DFT results

r2SCAN run on LaPt5Si2 in Immm finished: total DOS at the Fermi energy calculated with SOC = 0.43 per eV per atom, E_coh with spin-orbit coupling = 5.81 eV per atom
r2SCAN run on Fr4Cu3F10 in C2/m finished: Cu–F nearest-neighbor distance = 1.86 Å, Fr–F nearest-neighbor distance = 3.08 Å
r2SCAN+rVV10 run on La4Bi2AsP in P2/m (remark: metallic, and in good metals electrons carry most of the heat) finished: Pugh ratio (K/G) = 1.72, v_l = 4.00 km s⁻¹, transverse wave speed c_T = 2.29 km s⁻¹, average sound velocity = 2.54 km s⁻¹, Debye characteristic temperature = 238 K, κ_L,min = 0.47 W/m-K
r2SCAN+rVV10 run on AgFe2GaTe4 in I-42m finished: Ga 4p electron count per atom (filled states) = 1.9, Te 5s electron count per atom (filled states) = 1.7, occupied Te 5s band centre relative to the VBM = -11.60 eV, Te 5p electron count per atom (filled states) = 4.6, occupied Te 5p band centre relative to the VBM = -3.05 eV